DFT results

Within PBEsol+DMFT, a (100) slab of SrCuRhSb2 [P4/nmm] (9.1 Å thin film) is found to have a largest lasting moment of a d shell in the paramagnet of 0.066 μB, a largest instantaneous moment of a d shell of 1.150 μB and a mass enhancement of the quasiparticles of 1.056. Within MACE-MPA-0 (machine-learned potential), a (110) slab of NiAlP [F-43m] (11.5 Å thin film) is found to have a surface energy of 0.94 J/m2. A (11-20) slab of ordered Cs0.5Na0.5CdSb [P-3m1] (7.3 Å thin film) was studied in DFT-r2SCAN, where its electron affinity equals 3.35 eV. Zr6AlN [R-3] was studied in N12 (remark: doubtful: it includes the strain energy of another functional's geometry), where its formation energy equals -0.51 eV/atom. A (100) slab of La2ScGe2 [P4/mbm] (11.2 Å thin film) was studied in HISS+SOC, where its density of states within about 0.2 eV of the Fermi level equals 0.545 states/eV per atom. SrRhO6I [P312] was studied in DFT-HSE06, where its theoretical band gap equals 3.62 eV. Within DFT (LDA), a two-dimensional crystal of VSe5 [Cmcm] (1 ML) is found to have a net magnetic moment of 0.16 μB/atom. Within DFT-r2SCAN, a neutral Sn vacancy (site 2 of 2) in a sheet of NbSn3S8 (36-atom cell) is found to have a density of states within about 0.4 eV of the Fermi level of 0.280 states/eV per atom. Within vdW-DF-C09, MgPb2I6 [C2/m] (remark: doubtful: it includes the strain energy of another functional's geometry) is found to have a formation energy of -1.19 eV/atom. A neutral germanium-site vacancy (V_Ge) in SrMgGaGe2 [I-4m2] (supercell size: 25 atoms) was studied in mBEEF, where its density of states within about 0.4 eV of the Fermi level equals 0.264 states/eV per atom. Within DFT-HSE06, Ti4Co7Ge6 [Im-3m] is found to have a density of states within about 0.4 eV of the Fermi level of 0.623 states/eV per atom. Within optPBE-vdW, a (101) slab of Ti5MoRu4 [P4/mmm] (12.0 Å thin film) is found to have a density of states within about 0.2 eV of the Fermi level of 0.642 states/eV per atom.